Simulation summary

Crystal & Space group & Functional & Remark & Net magnetic moment [μB per atom] \\
\hline
Ni3(AsO4)2 & P21/c & r²SCAN+U & the magnetic order is undecided & 0.15 \\
CdAu2SiO4 & I-4 & HSE & - & 0.00 \\
ZnZrN2 & I41/amd & r²SCAN & - & 0.00 \\
ZrNb3N4 & P-6m2 & r²SCAN & - & 0.00 \\
ScTiGe4 & Amm2 & r²SCAN & - & 0.00 \\
Ca2InCl5 & Cmcm & r²SCAN+rVV10 & - & 0.00 \\
Y35BiMo6O72 & P1 & r²SCAN & - & 0.00 \\
Mg6GaSn2 & P-62m & r²SCAN & - & 0.00 \\